Simulation summary

According to BEEF-vdW, a (100) thin film of SrAuBi2 (approximately 7 Å thick, indexed in the ordered unit cell, with Eu on the outermost Sr sites) has a spin polarization ratio near the Fermi energy of 7.33 % and a maximum local spin moment of 6.619 μB. At the DFT (PBEsol) level, hexagonal Sc3Pt2Sn3 (P-62m) shows a C33 of 123.4 GPa, a C44 of 64.09 GPa, a polycrystalline Poisson's ratio ν (Hill average) of 0.295, an isotropic aggregate V_P of 4.329 km/s, a speed of sound (shear waves, polycrystal) of 2.335 km/s and a Debye temperature from elastic constants of 286.4 K. According to vdW-DF2, tetragonal HfTiCoIn (P4mm) (remark: doubtful) has a total magnetic moment per atom of 0.21 μB per atom. At the r2SCAN meta-GGA level, a 2D sheet of Fe2Ga2S5 (remark: doubtful: the cells may be in different spin or electronic states, so their differences needn't come from the stated change) shows a DOS within ~0.4 eV of E_F of 0.148 states/eV per atom. According to HSE06 hybrid DFT, a Ru-for-Li substitution (RuLi) in LiNbO3-type LiTaO3 (substitution level 1/8) (remark: doubtful: it includes the strain energy of another functional's geometry) has a ΔE_sub of 5.54 eV. At the HSE06 hybrid DFT level, a (10-10)-oriented surface of hexagonal MnCoGe (P6_3/mmc) (3.5-Å-thick slab) (remark: doubtful: it includes the strain energy of another functional's geometry) shows an E_surf of 1.31 J/m^2. At the HSE06 hybrid DFT level, Pt substituting for Pd in 1T-PdSe2 (P-3m1) (1 in 9) shows a DOS within ~0.4 eV of E_F of 0.268 states/eV per atom. According to r2SCAN meta-GGA, a Zn-for-Fe substitution (ZnFe) in cubic Fr3FeF6 (Fm-3m) (substitution level 1/4) has a length of lattice vector a of 9.621 Å, an average bond length at the dopant site (6 nearest neighbors) of 2.009 Å and a relative change in mean atomic volume of -0.425 %. According to DFT (PBEsol), a (001) thin film of Y3Cu2Zn4 (approximately 8 Å thick, indexed in the ordered unit cell, with La on the outermost Y sites) has a DOS within ~0.2 eV of E_F of 1.033 states/eV per atom. According to HSE12s, trigonal MnFe2Ni (P3m1) has a total magnetic moment per atom of 2.83 μB per atom. At the PET-OMat-S (machine-learned potential) level, a (100)-oriented surface of monoclinic CdSnZn2Te4 (C2/m) (20.5-Å-thick slab) shows an E_surf of 0.12 J/m^2. According to PBEsol+D3(BJ), a (110)-oriented surface of orthorhombic B2NP (Pmc2_1) (7.5-Å-thick slab) has an IP of 5.23 eV. According to r2SCAN meta-GGA, a Ti-for-W substitution (TiW) (site 2 of 2) in trigonal Ta5W2CN6 (P3m1) (x_Ti = 25%) has a length of lattice vector a of 2.936 Å, a cell parameter along the c axis of 20.00 Å, an average bond length at the dopant site (6 nearest neighbors) of 2.208 Å and a relative change in mean atomic volume of -0.336 %. At the HSE06 hybrid DFT level, the (010) surface of Mg6S5Se (C2/m) (16.6 Å film) shows an E_surf of 1.01 J/m^2. According to DFT (PBEsol), a Pb-for-Sn substitution (PbSn) in orthorhombic AuSnInSe3 (Cmcm) (substitution level 1/6) has a ΔE_sub of -0.04 eV. According to DFT (PBEsol), monoclinic Ac4Cu3AgO4SeS3 (Cm) has an atomic volume of 18.2 Å3/atom.